Calculated properties

Formula & Space group & System & Method & Remark & Result \\
\hline
tetragonal ZrVSi & P4/nmm & (101) facet, a half layer of Si termination above V & r2SCAN meta-GGA & - & surface energy γ 2.6 J m-2 \\
diamond cubic Si & Fd-3m & interstitial Li & HSE06 hybrid DFT & - & magnetic moment (q = +1) 0 μ_B \\
zeta-Fe2N-type W$_{2}$C & - & dilute Al impurity & r2SCAN meta-GGA & it replaces W & dissolution energy at saturation 0.62 eV; volume change ΔV -1.3 Å³ per solute atom \\
orthorhombic CaZrO3 & Pnma & (001) surface, ending in 2 O over O & r2SCAN meta-GGA & - & outward displacement of the outermost O atoms relative to the slab centre -0.28 angstrom \\